Computed values

MgSc2Ru (P4/mmm) | HSE12s | density of electronic states g(E) within roughly 0.2 eV on either side of the Fermi level 0.325 states/eV per atom | average Fermi velocity 4.776 10⁵ m/s | isotropic shear modulus μ (Hill approximation) 48.57 GPa | Young's modulus E in the Hill approximation 119.6 GPa | second-order elastic constant C11 206.2 GPa | second-order elastic constant C12 26.44 GPa
Mo2RuCo3 (R-3m) | SCAN | density of electronic states g(E) within roughly 0.2 eV on either side of the Fermi level 0.871 states/eV per atom | spin polarization P close to the Fermi level -15.27 % | maximum local spin moment 1.685 μ_B
TaAg (P4/mmm) | SCAN | density of electronic states g(E) within roughly 0.2 eV on either side of the Fermi level 0.797 states/eV per atom | average Fermi velocity 5.839 10⁵ m/s
Hf4MoWPb2 (P4/mmm), +3% biaxial (100) strain at constant perpendicular cell length | rMS-RPBEl | density of electronic states g(E) within roughly 0.2 eV on either side of the Fermi level 0.536 states/eV per atom
Ir3Co4Pt (P4mm) | LDA | density of electronic states g(E) within roughly 0.2 eV on either side of the Fermi level 1.310 states/eV per atom | spin polarization P close to the Fermi level -9.72 % | maximum local spin moment 1.574 μ_B
NiB4 (R-3m) | r2SCAN | density of electronic states g(E) within roughly 0.2 eV on either side of the Fermi level 0.159 states/eV per atom
Cu2HgPbSe2Te2 (C2), at the lattice parameters of Cu2HgGeSe2Te2 | r2SCAN | density of electronic states g(E) within roughly 0.2 eV on either side of the Fermi level 0.147 states/eV per atom
Mg4IrPtAl2 (P-6m2) | HSE06 | density of electronic states g(E) within roughly 0.2 eV on either side of the Fermi level 0.334 states/eV per atom
FeSi-type PtAl, -1.6% uniaxial strain parallel to [001] | SCAN | density of electronic states g(E) within roughly 0.2 eV on either side of the Fermi level 0.182 states/eV per atom
YCuSi (P4/nmm), at 1.5 GPa | optB88-vdW | density of electronic states g(E) within roughly 0.2 eV on either side of the Fermi level 0.357 states/eV per atom
AuGa4Sb (R-3m), at the lattice parameters of AuSn4Sb | r2SCAN | density of electronic states g(E) within roughly 0.2 eV on either side of the Fermi level 0.445 states/eV per atom
Y2ZrO2 (I4/mmm) | HSE06 | density of electronic states g(E) within roughly 0.2 eV on either side of the Fermi level 0.608 states/eV per atom
Sc3As2S (P-3m1) | LAK | density of electronic states g(E) within roughly 0.2 eV on either side of the Fermi level 0.306 states/eV per atom
Pd2NiSi2 (P3m1) | OFR2 | density of electronic states g(E) within roughly 0.2 eV on either side of the Fermi level 0.663 states/eV per atom
CaCrRh2 (P4/mmm) | PBEsol+SOC | density of electronic states g(E) within roughly 0.2 eV on either side of the Fermi level 0.817 states/eV per atom | maximum local spin moment 1.918 μ_B | largest magnitude of the atomic orbital moment μ_L 0.026 μ_B
A15 Ti3Pt, strained +0.75% in shear between [110] and [001] | PBEsol | density of electronic states g(E) within roughly 0.2 eV on either side of the Fermi level 1.227 states/eV per atom | ΔE vs. the undeformed cell 0.170 meV atom⁻¹ | shear stress 0.451 GPa